We ran r²SCAN on niobium vanadium nitride (NbVN2) (P6_3/mmc, #194) and found that its bulk modulus is 293 GPa.
When Li6MgNiCr6O14 (R-3, #148) is calculated with r2SCAN+U, the volume is 9 Å³/atom.
When Na2BeB2O5 (P21) is calculated with HSE06, the computed band gap is 5.3 eV.
We ran r²SCAN on rubidium magnesium phosphide (RbMgP) (P4/nmm, #129) and found that its density is 2.92 g/cm³, its energy above competing phases is -115 meV/atom and its cohesive energy is 2.74 eV/atom.